Q: What does r2SCAN-D4//ωB97X-D3(BJ) give for the gas-phase ligand exchange SiH(N(CH3)2)3 + AlCl3 ⟶ SiCl(N(CH3)2)3 + AlHCl2 (remark: not checked against measurements)?
A: The ΔHr(T = 298 K) is 28.9 kJ mol⁻¹.

Task: estimate the PW6B95-D3(BJ)//ωB97X-D3(BJ) result for the gas-phase ligand exchange via proton transfer IrF6 + (CH3)2NNH2 → Ir(CH3N(CH3)NH)F5 + HF (remark: the same calculation in ωB97M-V missed its lab check on transition metals' reaction enthalpies; spin-contaminated; strong spin-orbit coupling is left out).
Answer: ΔHr(T = 298 K) -262.2 kJ mol⁻¹

Task: estimate the PBE0-D3(BJ)//ωB97X-D3(BJ) result for the gas-phase abstraction Ti(N(CH3)2)3Cp + OH → Ti(CH3NCH2)(N(CH3)2)2Cp + H2O (remark: the same calculation in ωB97M-V missed its lab check on transition metals' reaction enthalpies).
Answer: ΔHr(T = 298 K) -144.1 kJ mol⁻¹

Q: What does ωB97M-V//ωB97X-D3(BJ) give for the gas-phase ligand exchange via proton transfer TaI5 + (CH3)2NNH2 → Ta(CH3N(CH3)NH)I4 + HI (remark: this method missed its lab check on transition metals' reaction enthalpies)?
A: The ΔHr(T = 298 K) is -56.9 kJ mol⁻¹, the molar Gibbs energy change on reaction at 100 °C and a pressure of 1 bar is -47.8 kJ mol⁻¹, the molar Gibbs energy change on reaction at 200 °C and a pressure of 1 bar is -45.6 kJ mol⁻¹, the molar Gibbs energy change on reaction at 300 °C and a pressure of 1 bar is -43.7 kJ mol⁻¹ and the molar Gibbs energy change on reaction at 400 °C and a pressure of 1 bar is -42.0 kJ mol⁻¹.